First-principles data

According to r²SCAN, the (101̄0) surface plane of Sb₃Sn₃Y₁₀ in No. 189 (SnSb termination above 2 Y) has a surface energy γ of 1.05 J m-2.
At the r²SCAN with HSE06 band edges level, substitutional B on the Si site in sinoite (disilicon dinitride oxide) (remark: further charges may be stable) shows an acceptor ionization energy (0/-) of 1.69 eV and a (0/-) level's depth below the conduction band minimum of 4.92 eV.
At the r²SCAN level, the (110) surface plane of GaIrO₄ in No. 109 (2 O termination above GaIr) shows a workfunction of 6.85 eV.
At the r²SCAN with HSE06 band edges level, interstitial Al in Ca3Al2P4 in C2/c shows a number of singly occupied orbitals in the +3 charge state of 0.00, a number of singly occupied orbitals in the +2 charge state of 1, a number of singly occupied orbitals in the 0 charge state of 1 and a number of singly occupied orbitals in the -1 charge state of 0.00.